* reaction RuH2(CO)(g) + e⁻ → RuH(CO)⁺(g) + H(g) + 2e⁻: B2GP-PLYP-D3(BJ)//ωB97X-D3(BJ) (remark: not checked against measurements) thermodynamic threshold energy at 0 K 11.03 eV
* gas-phase abstraction Ru(CH2CHCHCH2)(PhEt) + CH3 → Ru(cyclo[C(CH2CH2)CHCHCHCHCH])(CH2CHCHCH2) + CH4, PhEt: ethylbenzene: ωB97M-V//ωB97X-D3(BJ) Eckart κ(T) for the highest transition state at T = 100 °C 17, Eckart κ(T) for the highest transition state at T = 200 °C 4.9, Eckart κ(T) for the highest transition state at T = 300 °C 2.8, Eckart κ(T) for the highest transition state at T = 400 °C 2.1
* amorphous In-Ga-Zn oxide (In:Ga:Zn = 1:3:2), O atom (bonded to 2 Ga and 1 Zn; 2.89 Å from the defect) at an O vacancy holding one H (charge +1; as H on metal; the missing O was bonded to 1 In, 1 Ga and 2 Zn; nearest metals Ga at 1.8 Å, Zn at 1.9 Å, In at 2.4 Å, Zn at 2.6 Å and Ga at 3.6 Å): r²SCAN (remark: not checked against measurements; a learned potential made the glass; without the cell's charged background, about 0.2 eV higher per unit of positive charge; with the core hole its sign may differ) O 1s BE shift (initial state only) vs. mean O BE of the defect-free film 0.01 eV, ΔEB(O 1s, initial state) with respect to the same site in the defect-free cell -0.33 eV
* amorphous In2O3, O atom (bonded to 4 In at 2.08 to 2.21 Å), defect-free, quenched sample 3: r2SCAN with semicore states (remark: such values missed their lab check; a learned potential made the glass) nuclear quadrupole coupling constant C_Q of ¹⁷O -1.62 MHz
* the reaction SiHI* → SiH* + I* on Si/Ti-terminated C54-TiSi2(131) (axes a < b < c): r2SCAN+rVV10//rev-vdW-DF2 (remark: not checked against measurements) reaction energy at infinite separation of the adsorbed species -0.42 eV
* the reaction Ta(NH3)Br4* → Ta(HBr)(NH2)Br3* on N-terminated ε-TaN(10-11): RPBE//rev-vdW-DF2 (remark: this method puts whole depositions too far uphill) reaction energy at infinite separation of the adsorbed species 1.17 eV
* methylated a-SiO2 representing SiOCH, with surface densities of 2.8 nm⁻² for Si-CH3 and 1.4 nm⁻² for OH, hexanethiol adsorbed, in-plane cell area 1.45 nm²: transition-state theory on r2SCAN+rVV10 (remark: not checked against measurements; one patch of a glass that a learned potential made; the slab may have a lower form) Arrhenius parameter Ea of molecular desorption at 250 °C 0.75 eV, log10(ν_des / s⁻¹) for desorption of the intact molecule at 250 °C 17.7, log10 of the first-order rate constant for molecular desorption in s⁻¹ at 150 °C 8.7, log10 of the first-order rate constant for molecular desorption in s⁻¹ at 250 °C 10.4, log10 of the first-order rate constant for molecular desorption in s⁻¹ at 350 °C 11.6, log10 of the first-order rate constant for molecular desorption in s⁻¹ at 450 °C 12.4
* gaseous AlMe(OH)2, name: dihydroxo(methyl)aluminium: ωB97X-D3(BJ) d(Al–C) 1.940 Å, Al–O interatomic distance (central atom to ligand) 1.699 Å, min ∠C-Al-O 120 deg, maximum bond angle θ(C-Al-O) 124 deg, O–Al–O interatomic angle 117 deg
* InGaZnO4 (amorphous, low density, 5.24 g/cm³), O atom (bonded to 2 In and 1 Ga; 2.93 Å from the defect) at interstitial H (charge -1; as H on metal; nearest metals Zn at 1.7 Å, Zn at 1.8 Å, Zn at 3.5 Å, Ga at 3.6 Å and In at 3.7 Å): LAK on r2SCAN geometries (remark: such values missed their lab check; a learned potential made the glass; usually not the lowest form at this charge; includes a lasting rearrangement of the glass) nuclear quadrupole coupling constant C_Q of ¹⁷O 4.64 MHz
* Co 2-mer on clean Ge(100) reconstructed p(2×2) with buckled dimers, most stable structure found, including reactions with the surface: r2SCAN+rVV10 (remark: this method missed its lab check; an atom lies within the surface; it reacts with the surface, and a lower structure may well be missing) average adatom–adatom binding energy per atom of the cluster, isolated-adatom reference (positive = attractive) 0.57 eV, binding energy per atom relative to free atoms (positive = bound) 3.97 eV
* aqueous-phase deprotonation reaction [Ru(C2H4NO2)(H2O)4]²⁺ → [Ru(C2H4NO2)(OH)(H2O)3]⁺ + H⁺, ligand, in any protonation state: glycinate: r2SCAN-D4/SMD//B3LYP-D4 with no outer waters and a literature proton hydration energy (remark: the same calculation in ωB97M-V/SMD missed its lab check; the method's mean absolute error on like measurements is 4.0 log units) ionisation constant pKa at 25 °C -2.8
* CdMo6Se8 (R-3), r2SCAN structure: HSE06 + Boltzmann transport with a constant relaxation time (remark: the same calculation in r2SCAN missed its lab check on Hall coefficients for a constant mean free path) initial slope dρ_H/dB of the ordinary Hall resistivity for B ∥ a at 295 K (negative if electron-like) 10.6 ×10⁻¹⁰ m³/C, normal Hall coefficient at 295 K in a weak magnetic field parallel to c (negative for n-type conduction) 34.5 ×10⁻¹⁰ m³/C, direction-averaged initial slope dρ_H/dB of the ordinary Hall resistivity at 295 K (negative if electron-like) 18.6 ×10⁻¹⁰ m³/C
* Mo(321) with adsorbed HCOO: RPBE//rev-vdW-DF2 (remark: the same calculation in rev-vdW-DF2 missed its lab check) formation energy relative to H2O(g), CH4(g) and H2(g) 0.28 eV
* a Si dangling bond (backed by one Ge, one O and one Si) near the interface of SiO2 on Si0.5Ge0.5(001) strained to Si, 0.7 Å into the Si0.5Ge0.5 from interface 2, total charge +1, reaction: among the atoms of Si-H + H on an anion, a step that breaks O-H and forms H-H: HISS + transition-state theory with a kT/h prefactor (remark: one path at one site in one model; a more direct path may be much lower; the H2 is bound to the site; the same calculation in HSE06 missed its lab check) log10 of the ZPE-corrected forward rate constant in s⁻¹ at 125 °C 10.8, log10 of the ZPE-corrected forward rate constant in s⁻¹ at 400 °C 11.9
* polar orthorhombic (Pca21) HfO2 with Al on 6.25% of the cation sites and compensating vacancies on 1.56% of the O sites, (001) film, -1% biaxial strain, Hf30Al2O63 SQS cell, homogeneous polarization switching via Pbcm with O crossing the cation planes: HSE06 on r2SCAN+rVV10 geometries (remark: not checked against measurements) barrier height for polarization switching 173.1 meV per formula unit
* a 4-layer stack of H-MoTe2 in AbA CaC AcA CbC stacking, sites lettered from the bottom, anions in capitals: r2SCAN+rVV10 (remark: not checked against measurements) calculated bandgap energy 1.0 eV
* diamond cubic elemental silicon, Ni(Si) defect, charge -2, spin 1, about C3v symmetry, nucleus: Si with 4 Si at 2.34 to 2.36 Å, 3.95 Å from the atom with the most spin, mean of 3 alike: PBEsol on HSE06 geometries (remark: the isotropic part lacks core polarization) ²⁹Si a_iso 1.24 MHz, ²⁹Si anisotropic HFCC A_aniso (A∥ = A_iso + 2A_aniso) -0.51 MHz
* the gas-phase reaction CoCp(CO)(py) → CoCp(py) + CO, py: pyridine: ωB97M-V//PBE0-D3(BJ) (remark: this method missed its lab check; a ground state's spin is unsure) bond dissociation enthalpy at 298 K 99.6 kJ mol⁻¹, reaction Gibbs free energy at 298 K and 1 bar 58 kJ mol⁻¹, reaction Gibbs free energy at 500 K and 1 bar 29 kJ mol⁻¹, reaction Gibbs free energy at 700 K and 1 bar 0.0 kJ mol⁻¹
* an adlayer of NH on Pt(111), 1.29 nm² cell: optB88-vdW//rev-vdW-DF2 E_f per adsorbate at 0.8 nm⁻² (average, referenced to NH3(g) and H2(g)) 0.23 eV, E_f per adsorbate at 2.3 nm⁻² (average, referenced to NH3(g) and H2(g)) 0.31 eV, E_f per adsorbate at 4.7 nm⁻² (average, referenced to NH3(g) and H2(g)) 0.55 eV, E_f per adsorbate at 7.0 nm⁻² (average, referenced to NH3(g) and H2(g)) 0.83 eV, E_f per adsorbate at 14.8 nm⁻² (average, referenced to NH3(g) and H2(g)) 2.05 eV
* outward diffusion of F at the Si-terminated NiSi2(111) surface, 2.0 F atoms/nm², from its most stable site up to 2.58 Å deep to that on the surface: rev-vdW-DF2 + harmonic transition-state theory (remark: not checked against measurements; a whole plane shifted sideways, so it may depend on the slab's size; a lower route may have been missed) log10 of the rate coefficient in 1/s at 200 °C 4.8, log10 of the rate coefficient in 1/s at 300 °C 6.2, log10 of the rate coefficient in 1/s at 400 °C 7.2
* an isolated pair of neutral Mn and Hf atoms, lowest electronic state found, relative to the separate atoms: scalar-relativistic CCSD(T) (remark: not checked against measurements; lacks spin-orbit coupling, which matters here) interaction potential at an internuclear distance of 1 Å 119.5 eV, interaction potential at an internuclear distance of 1.1 Å 70.20 eV, interaction potential at an internuclear distance of 1.2 Å 40.88 eV, interaction potential at an internuclear distance of 2 Å 0.216 eV
* the reaction Ti(CH3)Cl3(g) + 5 Al(CH3)2Cl(g) + 7/2 H2(g) → TiAl(s) + 4 Al(CH3)Cl2(g) + 7 CH4(g): optB88-vdW//rev-vdW-DF2 (remark: this method missed its lab check, putting depositions too far uphill) reaction energy (electronic) -4.43 eV, ΔG at 200 °C with each gas at 1 bar -4.01 eV, ΔG at 300 °C with each gas at 1 bar -4.04 eV, ΔG at 400 °C with each gas at 1 bar -4.05 eV
* monoclinic ZrO2 of space group P21/c doped with Y (6.25% of cation sites) and Ge (3.12% of cation sites), compensated by vacancies on 1.56% of O sites, fully relaxed Zr29Y2GeO63 supercell, one special quasi-random structure: r2SCAN+rVV10 mean static k value at fixed strain 19.3, lowest eigenvalue of the clamped static dielectric tensor 16.2, middle principal static relative permittivity at fixed strain 20.1, highest principal component of the static clamped-strain permittivity 21.6
* AlN (wurtzite), Mg content 37.5% and Mo content 12.5% of cation sites, stress-free, Al24Mg18Mo6N48 SQS supercell, one configuration, monodomain: HSE (remark: not checked against measurements; an electronic state is unsure) elastic constant C11 264 GPa, elastic constant C12 117 GPa, elastic constant C13 94 GPa, elastic constant C33 155 GPa, elastic constant C44 82 GPa
* CHC(a) → CH(a) + C(a), CoSi2(110), Co/Si termination: r2SCAN+rVV10//rev-vdW-DF2 (remark: not checked against measurements) reaction energy at infinite separation of the adsorbed species -0.05 eV
* Mn⁺ + Br dissociation channel of isolated MnBr⁺: ωB97M-V//ωB97X-D3(BJ) (remark: not checked against measurements; includes a large, rough spin-orbit shift) energy of dissociation at 0 K 2.56 eV
* amorphous HfO2 with 6.7 OH per nm², reaction [C4H10O3P]H* + HfI4 → [C4H10O3P]HfI3* + HI at a full inhibitor layer of butylphosphonic acid (bound by BuPO3H2 + OH* → PC4H10O3* + H2O; 3.3 per nm²), 1.19 nm² cell, gas at 10 Pa: transition-state theory on HSE06-D3(BJ)//r2SCAN+rVV10 (remark: not checked against measurements; from a constrained structure, not a true saddle; one patch of a glass that a learned potential made; the top may be a constrained point on the way into the layer; with estimated vibrations) Arrhenius parameter Ea for the rate constant from the adsorbed state at 250 °C 0.20 eV, base-10 logarithm of the unimolecular rate constant from the adsorbed state in s⁻¹ at 250 °C 10.2, log kb (base 10, backward reaction, s⁻¹) at 250 °C 6.0, log10 of the reactive uptake coefficient at 250 °C -0.7
* bond scission in adsorbed SiH2OC(CH3)(CHC(CH3)(O)) yielding the adsorbates SiHOC(CH3)(CHC(CH3)(O)) and H on the Si-terminated (011) facet of IrSi (cell edges b < a < c): rev-vdW-DF2 (remark: this method missed its lab check) intrinsic activation energy of the surface step, from the adsorbed reactant 0.15 eV
* Zr5AlSb3 (P6_3/mcm, No. 193), cell and coordinates from the r²SCAN meta-GGA: PBEsol + Boltzmann transport with a constant mean free path (remark: the same calculation in r2SCAN missed its lab check) initial slope dρ_H/dB of the ordinary Hall resistivity for B ∥ a at 295 K (negative if electron-like) 5.26 ×10⁻¹⁰ m³/C, normal Hall coefficient at 295 K in a weak magnetic field parallel to c (negative for n-type conduction) -8.65 ×10⁻¹⁰ m³/C, direction-averaged initial slope dρ_H/dB of the ordinary Hall resistivity at 295 K (negative if electron-like) 0.621 ×10⁻¹⁰ m³/C
* amorphous phase of In-Ga-Zn-O with 4:2:3 cation stoichiometry, Zn atom (bonded to 4 O; 3.19 Å from the defect) at interstitial H (charge -1; as a hydroxyl; nearest metals Zn at 2.5 Å, In at 2.7 Å, In at 2.7 Å, In at 2.9 Å and Ga at 3.1 Å): r²SCAN (remark: such values missed their lab check; a learned potential made the glass; it may ionize in a larger cell; metals trap two of the electrons, and in HSE06 such forms are almost never as stable as charge +1) ⁶⁷Zn C_Q -17.9 MHz, quadrupolar asymmetry 0.33
* gas-phase reaction Ga(CF3)Cl2 → Ga(CF3)Cl + Cl: PBE0-D3(BJ) reactant Ga-Cl distance to the leaving group 2.107 Å, summed Wiberg-Mayer bond order to the departing ligand 1.02, compliance-based force constant of the bond that breaks 264 N/m, Q_Bader(L), L = leaving ligand, reactant geometry -0.55 e, vertical bond dissociation energy, electronic energy only 416 kJ mol⁻¹
* wurtzite gallium(III) nitride, nearest-neighbor Mn(Ga)–H(i) pair, charge +1, Cs symmetry, local vibrational mode: the highest of 4, mainly a stretch of N-H: RPBE at r2SCAN's lattice mode frequency (harmonic) 3334 1/cm